Calculated properties

Compound & Space group & Case & Functional & Remark & Result \\
\hline
CuMn$_{3}$ & Pmmn, #59 & -2.25% uniaxial strain along [001], other dimensions held & r2SCAN meta-GGA & doubtful & electronic density of states near the Fermi level (within about 0.2 eV) 0.839 states/eV per atom; spin polarization near E$_{F}$ -34.11 %; largest local magnetic moment (spin contribution) 2.685 μ_B \\
Ni$_{3}$SbI$_{3}$ & Pm, #6 & - & DFT (PBEsol) & - & electronic density of states near the Fermi level (within about 0.2 eV) 0.840 states/eV per atom \\
In$_{3}$Pd$_{4}$Hf & R$\bar{3}$m, #166 & - & DFT (PBEsol) & - & electronic density of states near the Fermi level (within about 0.2 eV) 0.474 states/eV per atom \\
Co$_{7}$Pt & P$\bar{6}$m2, #187 & - & r2SCAN meta-GGA & - & electronic density of states near the Fermi level (within about 0.2 eV) 0.739 states/eV per atom; spin polarization near E$_{F}$ -65.00 %; largest local magnetic moment (spin contribution) 1.882 μ_B \\
AgI$_{4}$ & C2/m, #12 & - & DFT-LDA & doubtful: the average over energy may be far from the value at the Fermi level itself, and can even change the other way & electronic density of states near the Fermi level (within about 0.2 eV) 0.559 states/eV per atom \\
NiRb$_{3}$H$_{6}$ & Fm$\bar{3}$m, #225 & - & mBEEF & - & electronic density of states near the Fermi level (within about 0.2 eV) 0.364 states/eV per atom \\
C40 TaSi2 & P6422 & +2% uniaxial strain along [11-20] & LDA (VWN) & - & electronic density of states near the Fermi level (within about 0.2 eV) 0.349 states/eV per atom \\
HfNi2Si2 & I4/mmm & +0.5% uniaxial strain along [110] & HSE06 hybrid DFT & - & electronic density of states near the Fermi level (within about 0.2 eV) 0.319 states/eV per atom \\
CuPdV$_{2}$ & P4/mmm, #123 & +1.5% shear strain between [001] and [110] & r2SCAN meta-GGA & - & electronic density of states near the Fermi level (within about 0.2 eV) 0.873 states/eV per atom; average electron speed at the Fermi level 3.247 10⁵ m/s; strain energy per atom 1.089 meV per atom; shear stress 1.766 GPa \\
Mg$_{4}$FeHf & F$\bar{4}$3m, #216 & - & mBEEF & not the ground state & electronic density of states near the Fermi level (within about 0.2 eV) 0.478 states/eV per atom; spin polarization near E$_{F}$ -5.79 %; largest local magnetic moment (spin contribution) 2.983 μ_B \\
Ga$_{2}$In & I4/mmm, #139 & - & DFT-LDA & - & electronic density of states near the Fermi level (within about 0.2 eV) 0.379 states/eV per atom; average electron speed at the Fermi level 11.39 10⁵ m/s \\
PtPd2Cu & P4/mmm & - & DFT (PBEsol) & - & electronic density of states near the Fermi level (within about 0.2 eV) 0.942 states/eV per atom; average electron speed at the Fermi level 3.957 10⁵ m/s; G$_{VRH}$ 66.10 GPa; modulus of elasticity (Hill average) 179.9 GPa; stiffness matrix element C11 267.9 GPa; stiffness matrix element C12 177.7 GPa \\
AgYHfMg & P4mm, #99 & on the lattice of MgHfZrAg & revTPSS & - & electronic density of states near the Fermi level (within about 0.2 eV) 1.067 states/eV per atom; average electron speed at the Fermi level 2.749 10⁵ m/s \\
AuTiF$_{6}$ & Fm$\bar{3}$m, #225 & on the lattice of HfAuF6 & r2SCAN meta-GGA & - & electronic density of states near the Fermi level (within about 0.2 eV) 0.740 states/eV per atom \\
Ir$_{3}$Co & I4/mmm, #139 & - & PBEsol+SOC & - & electronic density of states near the Fermi level (within about 0.2 eV) 1.225 states/eV per atom; largest local magnetic moment (spin contribution) 0.816 μ_B; largest single-atom μ$_{orb}$ (magnitude) 0.011 μ_B \\
yttrium disilicide & P6/mmm, #191 & +1% uniaxial strain along [0001] & LDA+SOC & - & electronic density of states near the Fermi level (within about 0.2 eV) 0.583 states/eV per atom; average electron speed at the Fermi level 6.997 10⁵ m/s \\
PtBa$_{4}$ & Pm$\bar{3}$m, #221 & +1.5% biaxial strain in the (001) plane, other dimensions held & HISS & - & electronic density of states near the Fermi level (within about 0.2 eV) 0.739 states/eV per atom; strain energy per atom 2.715 meV per atom; direction-averaged in-plane stress σ$_{ip}$ (positive for tension) 0.568 GPa \\
Ag$_{3}$CuLaSi$_{2}$ & Amm2, #38 & -1.5% biaxial strain in the (001) plane & vdW-DF2 & - & electronic density of states near the Fermi level (within about 0.2 eV) 0.333 states/eV per atom \\
AlRh$_{2}$Fe & P4/mmm, #123 & on the lattice of FeRh2In & DFT (PBEsol) & - & electronic density of states near the Fermi level (within about 0.2 eV) 0.812 states/eV per atom; average electron speed at the Fermi level 2.418 10⁵ m/s; spin polarization near E$_{F}$ -73.99 %; largest local magnetic moment (spin contribution) 3.244 μ_B; magnetocrystalline anisotropy per atom (positive favours an easy axis over an easy plane) -0.032 meV per atom; magnetocrystalline anisotropy energy per unit volume (positive values favor an easy axis) -0.350 MJ/m³ \\
CuNpSbO & P4/nmm, #129 & +3.6% shear strain between [110] and [001] & r2SCAN meta-GGA & - & electronic density of states near the Fermi level (within about 0.2 eV) 0.742 states/eV per atom; spin polarization near E$_{F}$ 74.09 %; largest local magnetic moment (spin contribution) 3.467 μ_B \\
BiSn$_{3}$Pt$_{4}$Ba$_{2}$ & P$\bar{4}$m2, #115 & - & r2SCAN meta-GGA & - & electronic density of states near the Fermi level (within about 0.2 eV) 0.509 states/eV per atom \\
C$_{2}$CuN$_{2}$Se$_{2}$ & C2/m, #12 & at 0.5 GPa & optB88-vdW & - & electronic density of states near the Fermi level (within about 0.2 eV) 0.372 states/eV per atom; largest local magnetic moment (spin contribution) 0.000 μ_B \\
CdPdMnTi & Pmmm, #47 & -1.5% biaxial strain in the (010) plane & MS0 & doubtful & electronic density of states near the Fermi level (within about 0.2 eV) 0.707 states/eV per atom; average electron speed at the Fermi level 3.536 10⁵ m/s; spin polarization near E$_{F}$ -16.28 %; largest local magnetic moment (spin contribution) 3.241 μ_B \\
Co$_{2}$RhIr$_{3}$W$_{4}$ & C2, #5 & on the lattice of Ru4Ir3RhCo2 & DFT (PBEsol) & - & electronic density of states near the Fermi level (within about 0.2 eV) 0.816 states/eV per atom \\